Simulation summary

formula & case & theory & remark & result \\
\hline
a single Na adatom on Ru(0001) & - & DFT (PBEsol) & the same calculation in r2SCAN+rVV10 missed its lab check on metal adatoms & adsorption energy from the free atom (negative if bound) -2.523 eV \\
amorphous SiO$_{2}$ surface with 4.1 OH groups per nm² & band of the wag of CH2 bonded to C and N (mixed with the umbrella of CH3 bonded to C; 2 modes per cell) at the reacting site before the step (O)2Hf(NEtMe)2* + H2O → (O)2Hf(NEtMe)(OH)* + HNEtMe (earlier: Hf(NEtMe)4 binds at O-H and loses NEtMe as HNEtMe, then the grafted group loses NEtMe as HNEtMe to another O-H), 1.5 nm² cell & rev-vdW-DF2 & not checked against measurements; one small patch, and a learned potential made the glass & infrared intensity (per cell, field normal to the surface) 0.2 km/mol \\